Calculated properties

When rhombohedral BaCa3Au6Cu2 in R3m, No. 160 is calculated with MACE-MPA-0 (machine-learned potential), the heat of formation is -0.47 eV atom⁻¹.